Compound & Space group & Case & Method & Strain energy [meV per atom] & Average in-plane stress (σxx + σyy)/2 (tensile > 0) [GPa] \\
\hline
ZrWC2 & P-6m2 & +2% biaxial strain in the (0001) plane & PET-OMat-S (machine-learned potential) & 16.76 & 11.01 \\